Task: estimate the LDA result for Nb3WS5Te3 [Cm] (remark: doubtful: it includes the strain energy of another functional's geometry).
Answer: heat of formation -0.91 eV/atom

Task: estimate the CHGNet 0.3.0 (machine-learned potential) result for the (0001) surface of corundum V2O3 [R-3c] (7.1 Å film).
Answer: surface energy per unit area 0.97 J m-2

Q: What does PET-OMat-S (machine-learned potential) give for Pb$_4$SnTe$_5$ [R$\bar{3}$m, No. 166]?
A: The average volume per atom is 35.0 A^3/atom.

Q: What does AM05 give for the ω-Zr (0001) surface (14.5 Å film)?
A: The electron work function is 2.56 eV.
Experiment gives Zr (P63/mmc) a work function of 4 eV (approximate mid-value of reported values).

Task: estimate the PBEsol result for the NbS$_2$ (100) surface [P4$_2$/mnm, No. 136] (6.0 Å film).
Answer: electron work function 5.07 eV

Q: What does PBE give for the Mg$_2$O$_3$Zn (001) surface [Immm, No. 71] (4.5 Å film)?
A: The ionization potential (IP) is 3.91 eV.

Task: estimate the PBEsol result for the CaGaPt (010) surface [Pnma, No. 62] (8.8 Å film).
Answer: electron work function 3.62 eV

Q: What does r²SCAN give for Nb incorporated on the Zr sublattice in HfNZr [Pmn2$_1$, No. 31] (1 in 8)?
A: The density of states within about 0.4 eV of the Fermi energy is 0.399 states/eV per atom.